First-principles data

HISS run on Ca2MgPt4Ge3 (C222) finished: density of states within about 0.4 eV of the Fermi level = 0.370 states/eV per atom
r²SCAN+SOC run on W2MoCrN4 (P-6m2), neutral C at an interstitial site, supercell size: 32 atoms, reference: pure elements finished: formation energy = 3.69 eV
r²SCAN+D3(BJ) run on ordered TaMoSe3.5Te0.5 (Pm), neutral missing Mo atom (next to 5 Se and 1 Te), supercell size: 24 atoms, reference: pure elements finished: formation energy = 3.36 eV
revM06 run on ordered Hf0.5Zr0.5S1.25Se0.75 (P3m1), neutral Li at an interstitial site, supercell size: 36 atoms (remark: doubtful) finished: calculated widest gap near the Fermi level = 1.368 eV
MACE-MPA-0 (machine-learned potential) run on Ti2RhSi2 (P4/mbm) finished: volume = 14.5 Å³/atom
r2SCAN run on Zn2HfO4 (Pbam), (010) surface, 4.8 Å film finished: mean distance to the nearest neighbour = 1.919 Å, distance between the film's outermost nuclei = 2.998 Å, shortest distance between two atoms = 1.881 Å
vdW-DF3-opt2 run on NaCl-type magnesium selenide, Be substituting for Mg, 1/27 substitution (remark: doubtful: it includes the strain energy of another functional's geometry) finished: substitution energy = 2.15 eV
HSE06 run on SrPbSe2(11-20) surface (R-3m), 8.7 Å thick finished: mean distance to the nearest neighbour = 2.889 Å, distance between the film's outermost nuclei = 6.587 Å, shortest distance between two atoms = 2.841 Å